Calculated properties

Compound & Symmetry & Case & Functional & Remark & Result \\
\hline
ordered Mg$_{0.5}$Cd$_{0.25}$Zn$_{0.25}$O & R3m & - & LAK & - & hole mass (harmonic mean over directions) 1.238 m_e \\
yttrium scandium aluminum nitride (YSc$_{3}$Al$_{2}$N$_{6}$) & Pm & - & DFT-r2SCAN & - & hole mass (harmonic mean over directions) 0.498 m_e; energy of mixing from YSc5N6 and YAl5N6 in the P2/m structure 82.11 meV/atom \\
sodium indium sulfide (NaInS$_{2}$) & R-3m & - & DFT (LDA) & doubtful & hole mass (harmonic mean over directions) 0.723 m_e \\
MgNa$_{4}$Te$_{2}$Cl$_{2}$ & I4/mmm & - & DFT-r2SCAN & - & hole mass (harmonic mean over directions) 0.545 m_e; shear modulus (Hill average) 15.54 GPa; Young's modulus (Hill average) 39.46 GPa; elastic constant C11 55.15 GPa; elastic constant C12 22.78 GPa \\
yttrium aluminum phosphide (YAl$_{3}$P$_{4}$) & Cm & - & SCAN & - & hole mass (harmonic mean over directions) 1.077 m_e \\
ordered In$_{0.5}$Ga$_{0.5}$ScO$_{3}$ & R3 & - & DFT-PBEsol & doubtful & hole mass (harmonic mean over directions) 1.436 m_e \\
HfGeZrTiO$_{8}$ & I-4 & - & DFT-PBEsol & - & hole mass (harmonic mean over directions) 2.020 m_e; shear modulus (Hill average) 49.13 GPa; Young's modulus (Hill average) 137.3 GPa; elastic constant C11 400.6 GPa; elastic constant C12 185.6 GPa; elastic constant C13 128.4 GPa \\
MgZnSe2 & P3m1 & - & DFT-PBE & - & hole mass (harmonic mean over directions) 0.355 m_e \\
ordered Ga$_{0.5}$Al$_{0.5}$As$_{0.5}$Sb$_{0.5}$ & Cm & - & DFT-PBE & - & hole mass (harmonic mean over directions) 0.107 m_e; shear modulus (Hill average) 32.98 GPa; Young's modulus (Hill average) 82.29 GPa; Poisson's ratio (Hill average) 0.248; Vickers hardness (empirical estimate) 4.980 GPa \\
MoO3-II & P21/m & sheet, 2 layers & GLLB-SC & - & hole mass (harmonic mean over directions) 1.355 m_e \\
ordered CrI$_{0.5}$ClBr$_{1.5}$ & - & 2D sheet & RPBE+U & doubtful & hole mass (harmonic mean over directions) 1.817 m_e \\
Li$_{2}$NaN$_{3}$C$_{3}$O$_{3}$ & Cm & - & DFT-PBEsol & doubtful & hole mass (harmonic mean over directions) 2.450 m_e \\
ordered Ga$_{0.6}$Al$_{0.4}$As$_{0.2}$Sb$_{0.8}$ & Imm2 & - & DFT (LDA) & doubtful: the gap is so narrow that the bands may be inverted & hole mass (harmonic mean over directions) 0.058 m_e \\
ordered Na$_{0.5}$Li$_{1.5}$SbNbO$_{6}$ & R3 & - & DFT-PBE & doubtful & hole mass (harmonic mean over directions) 6.677 m_e \\
ScSb$_{3}$Se$_{2}$Te$_{4}$ & Pm & - & rev-vdW-DF2 & - & hole mass (harmonic mean over directions) 0.193 m_e \\
yttrium gallium indium nitride (YGaIn$_{4}$N$_{6}$) & P-3m1 & - & DFT (LDA) & doubtful & hole mass (harmonic mean over directions) 1.333 m_e \\
ordered Sn$_{0.75}$Si$_{0.25}$O$_{2}$ & P2 & - & PBE+D3 & doubtful & hole mass (harmonic mean over directions) 2.214 m_e \\
ordered CdHf$_{0.5}$Zr$_{0.5}$O$_{3}$ & R3 & - & DFT-PBE & - & hole mass (harmonic mean over directions) 1.550 m_e; shear modulus (Hill average) 39.53 GPa; Young's modulus (Hill average) 108.1 GPa; highest zone-centre vibration of the computed cell 668.8 cm⁻¹; energy of mixing from CdZrO3 and CdHfO3 in the R32 structure -0.133 meV/atom; Poisson's ratio (Hill average) 0.367 \\
MoSeTe & P-3m1 & 2D sheet, 1 layer & DFT (LDA) & - & hole mass (harmonic mean over directions) 0.804 m_e \\
ordered GeSe$_{0.25}$S$_{0.75}$ & Pm & - & DFT (LDA) & - & hole mass (harmonic mean over directions) 0.461 m_e \\
Na2CdSiO4 & Pmm2 & - & DFT-PBEsol & doubtful & hole mass (harmonic mean over directions) 1.155 m_e \\
ordered MgHf$_{0.5}$Zr$_{0.5}$TiO$_{5}$ & Cm & - & LDA+U & - & hole mass (harmonic mean over directions) 2.901 m_e \\
ordered Si$_{0.5}$Ge$_{0.5}$S$_{2}$O$_{6}$ & P-1 & - & DFT-PBE & doubtful & hole mass (harmonic mean over directions) 3.925 m_e \\
Al$_{2}$Ga$_{4}$SbPAs$_{4}$ & C2 & - & DFT-PBE & - & hole mass (harmonic mean over directions) 0.137 m_e \\